compound  functional  remark  result
RuSb<sub>2</sub> (010) on top of YCuS<sub>2</sub> (100)  r2SCAN+rVV10 with HSE06 band edges  -  VBO (RuSb<sub>2</sub> relative to YCuS<sub>2</sub>) 1.14 eV; CBO (RuSb<sub>2</sub> relative to YCuS<sub>2</sub>) -0.986 eV
PtO<sub>2</sub> (010) on top of Mg<sub>2</sub>Si (110)  r2SCAN+rVV10 with HSE06 band edges  -  VBO (PtO<sub>2</sub> relative to Mg<sub>2</sub>Si) -0.977 eV; CBO (PtO<sub>2</sub> relative to Mg<sub>2</sub>Si) 0.598 eV
ZnAl<sub>2</sub>O<sub>4</sub> (111) on top of Nb<sub>2</sub>O<sub>5</sub> (100)  r2SCAN+rVV10 with HSE06 band edges  -  VBO (ZnAl<sub>2</sub>O<sub>4</sub> relative to Nb<sub>2</sub>O<sub>5</sub>) 0.269 eV; CBO (ZnAl<sub>2</sub>O<sub>4</sub> relative to Nb<sub>2</sub>O<sub>5</sub>) 2.20 eV
Li<sub>2</sub>CN<sub>2</sub> (101) on top of CaSb<sub>2</sub>O<sub>6</sub> (10-11)  r2SCAN+rVV10 with HSE06 band edges  -  VBO (Li<sub>2</sub>CN<sub>2</sub> relative to CaSb<sub>2</sub>O<sub>6</sub>) 2.25 eV; CBO (Li<sub>2</sub>CN<sub>2</sub> relative to CaSb<sub>2</sub>O<sub>6</sub>) 2.37 eV
Cu<sub>3</sub>TaTe<sub>4</sub> (110) on top of MoSe<sub>2</sub> (0001)  r2SCAN+rVV10 with HSE06 band edges  -  VBO (Cu<sub>3</sub>TaTe<sub>4</sub> relative to MoSe<sub>2</sub>) 0.790 eV; CBO (Cu<sub>3</sub>TaTe<sub>4</sub> relative to MoSe<sub>2</sub>) 1.02 eV
CuScO<sub>2</sub> (11-20) on top of Bi<sub>2</sub>OS<sub>2</sub> (001)  r2SCAN+rVV10 with HSE06 band edges  -  VBO (CuScO<sub>2</sub> relative to Bi<sub>2</sub>OS<sub>2</sub>) -0.219 eV; CBO (CuScO<sub>2</sub> relative to Bi<sub>2</sub>OS<sub>2</sub>) 2.49 eV
P3121 Se(10-10) on P63/mmc WSe2(0001)  r2SCAN+rVV10 with HSE06 band edges  -  VBO (Se relative to WSe<sub>2</sub>) -0.250 eV; CBO (Se relative to WSe<sub>2</sub>) -0.0903 eV
RbN<sub>3</sub> (001) on top of CuGaS<sub>2</sub> (110), coincidence cell 2  r2SCAN+rVV10 with HSE06 band edges  -  VBO (RbN<sub>3</sub> relative to CuGaS<sub>2</sub>) -1.47 eV; CBO (RbN<sub>3</sub> relative to CuGaS<sub>2</sub>) 1.90 eV
P42/mnm TiO2(101) on P63/mmc MoS2(0001)  r2SCAN+rVV10 with HSE06 band edges  -  VBO (TiO<sub>2</sub> relative to MoS<sub>2</sub>) -1.48 eV; CBO (TiO<sub>2</sub> relative to MoS<sub>2</sub>) 0.453 eV
ZnTiO<sub>3</sub> (0001) on top of BeS (110)  r2SCAN+rVV10 with HSE06 band edges  -  VBO (ZnTiO<sub>3</sub> relative to BeS) 0.524 eV; CBO (ZnTiO<sub>3</sub> relative to BeS) 1.21 eV
F-43m BeSe(110) on Pnma MoO3(100)  r2SCAN+rVV10 with HSE06 band edges  -  VBO (BeSe relative to MoO<sub>3</sub>) 2.69 eV; CBO (BeSe relative to MoO<sub>3</sub>) 2.82 eV
R-3m KNdS2(10-14) on P63/mmc MoTe2(0001)  r2SCAN+rVV10 with HSE06 band edges  4f levels left out  VBO (KNdS<sub>2</sub> relative to MoTe<sub>2</sub>) -0.407 eV; CBO (KNdS<sub>2</sub> relative to MoTe<sub>2</sub>) 1.46 eV
Rb<sub>2</sub>TeCl<sub>6</sub> (100) on top of TaON (100)  r2SCAN+rVV10 with HSE06 band edges  -  VBO (Rb<sub>2</sub>TeCl<sub>6</sub> relative to TaON) -0.192 eV; CBO (Rb<sub>2</sub>TeCl<sub>6</sub> relative to TaON) -0.195 eV
Fm-3m HoN(100) on P4/nmm LaOF(100)  r2SCAN+rVV10 with HSE06 band edges  4f levels left out  VBO (HoN relative to LaOF) 2.90 eV; CBO (HoN relative to LaOF) -2.66 eV
BaO (100) on top of AlSb (100)  r2SCAN+rVV10 with HSE06 band edges  -  VBO (BaO relative to AlSb) -2.51 eV; CBO (BaO relative to AlSb) -0.838 eV
SrCuAs (10-10) on top of hexagonal MoTe<sub>2</sub> (0001)  r2SCAN+rVV10 with HSE06 band edges  -  VBO (SrCuAs relative to MoTe<sub>2</sub>) 1.10 eV; CBO (SrCuAs relative to MoTe<sub>2</sub>) 0.417 eV